{"formula": "substitutional carbon defect (C_Si) near the SiO2-on-SiC interface (4H polytype, (1-100) plane)", "case": "1.3 Å into the amorphous SiO2 from interface 1, at a site bonded to 4 O", "xc": "DFT-HSE06", "remark": "one site in one model; shallow levels aren't counted", "most stable charge state from the VBM to the CBM of 4H-SiC [e]": 0.00}